DFT results

We ran r2SCAN on a (100) slab of CrNa2KO4 in I-42m, #121 (14.4 Å slab) and found that its total magnetic moment per atom is 0.12 μ_B/atom. We ran PBEsol+DMFT on NbSr2O4 in I4/mmm, #139 and found that its maximum dynamically screened moment of a d shell in the paramagnetic state is 0.367 Bohr magnetons, its largest instantaneous d-shell magnetic moment is 1.493 Bohr magnetons and its quasiparticle mass renormalisation is 1.384. We ran r²SCAN+rVV10 on W substituting for Bi (next to 3 S) in Bi3Te2S in P-3m1 (4.17% W) and found that its total spin magnetic moment of the cell is 3.001 Bohr magnetons and its largest atomic spin magnetic moment is 1.291 Bohr magnetons. When a neutral Pt_Rh center in PtRhMo2 in Pmm2, #25 (32-atom supercell, elemental reference states) is calculated with r2SCAN, the formation enthalpy is -0.37 eV. When a (110) slab of MoHfSi4 in P4/mmm, #123 (9.1 Å slab) is calculated with r2SCAN, the mean nearest-neighbour distance is 2.584 Å, the film thickness (nucleus to nucleus) is 6.996 Å and the minimum interatomic distance is 2.502 Å. We ran r2SCAN on a (110) slab of Ru2TaTi3 in P4/mmm, #123 (6.5 Å slab) and found that its density of states within about 0.2 eV of the Fermi energy is 0.731 states/eV per atom. We ran HSE06 on a Zn_Ga center in GaIr3Y2 in P63/mmc, #194 (1 out of 6) and found that its substitution energy is 0.96 eV. We ran N12 on Au7Ag3 in C2/m and found that its density of states within about 0.4 eV of the Fermi energy is 0.260 states/eV per atom. When a neutral Cr vacancy in Hf2WCr3 in R-3m (24-atom cell) is calculated with PBEsol, the density of states within about 0.4 eV of the Fermi energy is 0.925 states/eV per atom. When a neutral C interstitial in Hf5Ge3N in P63/mcm (36-atom cell) is calculated with r2SCAN, the density of states within about 0.4 eV of the Fermi energy is 0.351 states/eV per atom. When a neutral V_Ta center (next to 4 Mo and 4 Ta) in Mo5Ta3 in R3m, #160 (32-site supercell) is calculated with r²SCAN+SOC, the density of states within about 0.4 eV of the Fermi energy is 0.648 states/eV per atom. We ran PBEsol on a neutral Cd interstitial in Cd5ZnSTe5 in Pmm2 (24-atom cell) (remark: doubtful) and found that its total spin magnetic moment of the cell is 0.200 Bohr magnetons and its largest atomic spin magnetic moment is 0.049 Bohr magnetons. We ran PBEsol on Li2SiSe3 in Cmc21, #36 and found that its bulk modulus K is 32 GPa. When Ni10PdCo in Imm2, #44 is calculated with r2SCAN, the cell parameter a is 2.502 Å, the b is 8.182 Å and the cell length c is 12.86 Å. We ran HISS on a (001) slab of Mn2Rb3Br7 in I4/mmm, #139 (13.6 Å slab) (remark: not the ground state) and found that its largest atomic spin magnetic moment is 4.693 Bohr magnetons. We ran r2SCAN on a neutral Te_Se center (site 2 of 3) in Ga2In2Se3Te in Cm, #8 (48-atom supercell, elemental reference states) (remark: doubtful: it includes the strain energy of another functional's geometry) and found that its formation enthalpy is 0.68 eV. We ran rev-vdW-DF2 on CV2 in P-3m1, #164 (remark: doubtful: the average over energy may be far from the value at the Fermi level itself, and can even change the other way) and found that its density of states within about 0.4 eV of the Fermi energy is 0.638 states/eV per atom. We ran PBEsol on NiAgIn2 in Imm2 and found that its E_f is -0.06 eV per atom. We ran PBEsol on neutral antisite vanadium on the Si sublattice (6-fold site) in VTaSi in P-62m, #189 (27-atom supercell, elemental reference states) and found that its formation enthalpy is 2.17 eV. When a Pb_Ga center (site 3 of 3) in AlGa3As2Sb2 in Pm, #6 (1 out of 12) is calculated with r2SCAN, the cell parameter a is 7.292 Å, the b is 4.200 Å, the cell length c is 7.313 Å, the mean dopant-site bond length (CN = 4) is 2.836 Å and the volumetric strain based on volume per atom is 2.445 %. We ran HSE06 on a (110) film of TiMo2 (about 11 Å thick, with Ta for the outermost Ti) and found that its calculated band gap is 0.00 eV. We ran r²SCAN+SOC on a (11-20) slab of BiSnIn in P3m1, #156 (6.8 Å slab) and found that its work function φ is 3.98 eV. We ran HSE06 on a neutral V-on-Mo antisite in V6MoFe in Pm-3 (32-atom cell) and found that its density of states within about 0.4 eV of the Fermi energy is 0.790 states/eV per atom. When antiperovskite Ca3GeN is calculated with HSEsol, the density of states within about 0.4 eV of the Fermi energy is 0.545 states/eV per atom. We ran RS-DDH on a neutral V_N center in Al3Sc3N2O6 in C2/m, #12 (28-site supercell) (remark: doubtful) and found that its calculated largest Eg near the Fermi energy is 1.315 eV. When a (10-10) slab of Ru5W in P-62m, #189 (4.1 Å slab) is calculated with r²SCAN+rVV10, the work function φ is 4.57 eV. We ran PBEsol on a (100) film of CsHSe (about 10 Å thick (on the ordered crystal's own axes), with Na for the outermost Cs) and found that its E_vac − E_CBM is 2.46 eV. We ran r2SCAN on a (001) slab of HfB in Cmcm, #63 (6.4 Å slab) and found that its density of states within about 0.2 eV of the Fermi energy is 0.497 states/eV per atom. When a (0001) slab of AlPdMg2 in P63/mmc, #194 (12.9 Å slab) is calculated with PBEsol (remark: doubtful), the density of states within about 0.2 eV of the Fermi energy is 0.349 states/eV per atom. We ran MEAM (force field) on PdCo4 in R-3m, #166 and found that its average volume per atom is 11.9 Å^3/atom. We ran HSE06 on Nb substituting for V in ZrV2B2 in I4/mmm (1 in 10) and found that its substitution energy is 0.76 eV. When a (010) slab of FeNb8 in Fmmm, #69 (14.5 Å slab) is calculated with PBEsol, the surface energy σ is 2.55 J/m².